{"compound": "B2NP", "space_group": "P-4m2, No. 115", "system": "ordering with Pm symmetry, 67% of pairs unlike", "method": "HSEsol", "remark": "doubtful: it includes the strain energy of another functional's geometry", "ΔE vs. R3m order [meV per atom]": -28.58}
{"compound": "Ta4Cr2N3", "space_group": "C2/m, No. 12", "method": "LDA (VWN)", "net spin moment [Bohr magnetons per atom]": 0.10}